Computed values

At the GGA-PBEsol level, Zn4Se3Te (R3m) shows a CBM effective mass of 0.08 mₑ.
At the EV93 level, Li$_{2}$CdGeSe$_{2}$Te$_{2}$ (Fmm2, No. 42) shows a CBM effective mass of 0.31 mₑ.
At the WC level, Zn$_{6}$SSe$_{2}$Te$_{3}$ (P3m1, No. 156) shows a CBM effective mass of 0.10 mₑ.
According to GGA-PBEsol, Li$_{2}$NaNbSe$_{4}$ (I$\bar{4}$2m, No. 121) has a CBM effective mass of 1.00 mₑ.
At the HISS level, Y4Sc2WO12 (P1) (remark: doubtful) shows a CBM effective mass of 3.91 mₑ.
At the GGA-PBEsol level, Mg$_{2}$Zn$_{3}$Se$_{4}$Te (Imm2, No. 44) shows a CBM effective mass of 0.13 mₑ.
At the GGA-PBEsol level, NaCaP (P-62m) shows a CBM effective mass of 0.26 mₑ.
According to r2SCAN+D3(BJ), KCd2InSe2S2 (Fmm2) has a CBM effective mass of 0.17 mₑ.
According to MGGAC, NaSnCl$_{3}$ (Cmc2$_{1}$, No. 36) has a CBM effective mass of 0.81 mₑ.
According to HSE06 hybrid DFT, InAsO$_{3}$ (R3m, No. 160) has a CBM effective mass of 0.45 mₑ.
At the r2SCAN meta-GGA level, Li$_{4}$BaP$_{2}$ (R$\bar{3}$m, No. 166) shows a CBM effective mass of 0.46 mₑ.
According to r2SCAN meta-GGA, RbLiGeF$_{6}$ (P312, No. 149) has a CBM effective mass of 0.66 mₑ.